First-principles data

formula  case  theory  remark  result
Y at the Σ3 (111)[1-10] symmetric tilt grain boundary in bcc Mo  substituting for Mo 1.9 Å from the boundary plane, one solute atom per 0.69 nm²  r²SCAN  this method missed its lab check  segregation energy from a substitutional site in bulk Mo (negative if bound) -1.33 eV
gallium at the coincidence-lattice interface of molybdenum (110) with the oxygen-terminated (0001) face of α-quartz SiO2  substitutional at the most loosely packed Mo site, 1.19 nm² per solute, 17:6 supercell matching, rotation 4.7°, in-plane strain in SiO2 of -0.9% and -4.3%  r²SCAN  not checked against measurements; an idealized interface, with no sites tried inside the SiO2; the partner has distorted  segregation energy from a substitutional site in bulk Mo (negative if bound) 0.01 eV
interfacial Ni in the Mo(110)/Ta-TaN(0001) coincidence interface (Ta-terminated TaN, WC structure type)  Γ = 1/1.05 atoms/nm², 15:14 interface supercell, twisted by 0.4°, TaN lattice strained 1.4% and -0.7%  PBEsol  not checked against measurements; an idealized interface, with no sites tried inside the TaN  segregation energy from a substitutional site in bulk Mo (negative if bound) (most stable site) -0.48 eV
Re at the coincidence interface between Mo(110) and bilayer graphene  one solute atom in 1.12 nm², cells matched 16:22 at the surfaces, in-plane twist 6.2°, graphene strains -0.1% and -2.6%  r2SCAN+rVV10  not checked against measurements; an idealized interface, with no sites tried inside the graphene  segregation energy from a substitutional site in bulk Mo (negative if bound) (most stable site) -0.04 eV
bismuth segregated at the Mo(110)∥Ru(0001) coincidence interface  interface of 15:16 surface cells, lattices rotated 24.7° relative to each other, Ru strain components 3% and 0.9%, one Mo atom per 1.05 nm² replaced by the solute at 1.2 Å from the interface  r²SCAN  not checked against measurements; an idealized interface, with no sites tried inside the Ru  segregation energy from a substitutional site in bulk Mo (negative if bound) -0.65 eV